First-principles data

We ran G0W0 with the Bethe-Salpeter equation (from r2SCAN) on K2MgMo2O8·2H2O (P-1) and found that its calculated G0W0+BSE optical gap is 4.66 eV, its lowest direct excitonic transition energy from G₀W₀ and the Bethe–Salpeter equation is 4.72 eV and its calculated exciton binding energy included in the optical gap is 2.80 eV. We ran r2SCAN+rVV10 on Tl2MnCr2O6 (P21/c) and found that its density ρ is 7.68 g/cm³, its E_hull (compound itself excluded from the hull) is 0 meV atom⁻¹ and its atomization energy per atom is 4.89 eV atom⁻¹. When CuNbS2 (P-3m1) is calculated with DFT-r2SCAN, the density ρ is 5.38 g/cm³, the E_hull (compound itself excluded from the hull) is 219 meV atom⁻¹, the atomization energy per atom is 4.80 eV atom⁻¹ and the Fermi-level density of states is 0.47 per eV per atom. We ran DFT-PBEsol on LaGaAl (P-6m2) and found that its formation enthalpy is -0.6 eV atom⁻¹.